[DFT-PBEsol] cubic Mo₃Si (Pm-3n), Ni substitutional on Mo (NiMo) (remark: not checked against measurements): formation energy relative to that of Ni's most stable site (extreme Mo-rich limit, where a native defect costs no energy) = 2.54 eV, formation energy relative to that of Ni's most stable site (extreme Si-rich limit, where a native defect costs no energy) = 0.00 eV, formation energy relative to that of Ni's most stable site (chemical potentials midway between their two extremes) = 0.68 eV
[DFT-r2SCAN] PtSi (Pnma), Ni on Si's site (remark: not checked against measurements; the crystal distorts easily, so it may depend on the cell): formation energy relative to that of Ni's most stable site (extreme Pt-rich limit, where a native defect costs no energy) = 0.70 eV, formation energy relative to that of Ni's most stable site (extreme Si-rich limit, where a native defect costs no energy) = 1.81 eV, formation energy relative to that of Ni's most stable site (chemical potentials midway between their two extremes) = 1.26 eV
[DFT-r2SCAN] tetragonal WSi₂ (I4/mmm), Ni substitutional on Si (NiSi) (remark: not checked against measurements): formation energy relative to that of Ni's most stable site (extreme W-rich limit, where a native defect costs no energy) = 0.00 eV, formation energy relative to that of Ni's most stable site (extreme Si-rich limit, where a native defect costs no energy) = 3.59 eV, formation energy relative to that of Ni's most stable site (chemical potentials midway between their two extremes) = 0.00 eV
[RPBE] CuAl (C2/m), Ni on Al's site, the 2d Al site, cell with β = 125° (remark: not checked against measurements): formation energy relative to that of Ni's most stable site (extreme Cu-rich limit, where a native defect costs no energy) = 0.63 eV, formation energy relative to that of Ni's most stable site (extreme Al-rich limit, where a native defect costs no energy) = 1.43 eV, formation energy relative to that of Ni's most stable site (chemical potentials midway between their two extremes) = 1.03 eV